hybrid DFT (HSE06) gives a substitutional B dopant adjacent to interstitial Si (B_Si–Si_i) in c-silicon (charge 0, spin 1/2, about Cs symmetry, nucleus: Si with 4 Si at 2.35 to 2.36 Å, 5.61 Å from the atom with the most spin, mean of 2 alike) (remark: this charge is never the stable one) a net unpaired spin inside the atomic Voronoi polyhedron of 0.021 electrons, a s-orbital spin population in the atom's PAW sphere of 0.003 electrons and a PAW-sphere p spin population of the atom of 0.006 electrons.
hybrid DFT (HSE06) gives O replacing C (O_C) in 4H-silicon carbide (4H polytype, charge +1, spin 1/2, on the hexagonal site of C, about Cs symmetry, nucleus: Si with 4 C at 1.87 to 1.89 Å, 2.89 Å from the atom with the most spin) a net unpaired spin inside the atomic Voronoi polyhedron of 0.028 electrons, a s-orbital spin population in the atom's PAW sphere of 0.002 electrons, a PAW-sphere p spin population of the atom of 0.003 electrons and an integrated d spin density inside the atomic PAW sphere of 0.007 electrons.
hybrid DFT (HSE06) predicts that Ge replacing Si adjacent to Ge replacing Si (Ge_Si–Ge_Si) in low quartz (silica) (charge -1, spin 1/2, about C1 symmetry, nucleus: Ge with 4 O at 1.79 to 1.92 Å, part of the defect and with the most spin) (remark: this charge is never the stable one) has a net unpaired spin inside the atomic Voronoi polyhedron of 0.408 electrons, a s-orbital spin population in the atom's PAW sphere of 0.170 electrons, a PAW-sphere p spin population of the atom of 0.086 electrons and an integrated d spin density inside the atomic PAW sphere of 0.015 electrons.
PBEsol on HSE06 geometries gives interstitial Hf (Hf_i) in monoclinic hafnium oxide (charge -1, spin 1/2, about C1 symmetry, nucleus: Hf with 7 O at 2.08 to 2.32 Å and 1 Hf at 2.61 Å, 2.61 Å from the atom with the most spin) a net unpaired spin inside the atomic Voronoi polyhedron of 0.090 electrons.
r2SCAN on HSE06 geometries predicts that P replacing N (P_N) in beta-silicon nitride (P6_3/m, hexagonal) (charge -1, spin 1/2, on the N site with 3 Si at a mean 1.74 Å, about C1 symmetry, nucleus: Si with 4 N at 1.73 to 1.75 Å, 3.16 Å from the atom with the most spin) (remark: this charge is never the stable one) has a net unpaired spin inside the atomic Voronoi polyhedron of 0.023 electrons.